DFT results

- amorphous In2O3, O atom (of a hydroxyl; neighbours In at 2.14 Å (which has 5 O), In at 2.28 Å (5 O), In at 2.34 Å (6 O); H at 1.027 Å; 1.03 Å from the defect) at interstitial H (charge +1; as a hydroxyl; nearest metals In at 2.6 Å, In at 2.7 Å, In at 2.7 Å, In at 2.9 Å and In at 2.9 Å), 1 eV broadening, energy scale calibrated to ZnO's measured peak: r2SCAN with a full core hole (remark: not checked against measurements; a learned potential made the glass) σ_peak (O K-edge absorption, 1st of 2 peaks) 0.76 Mb, O K-edge absorption cross section at the 2nd of 2 peaks 1.50 Mb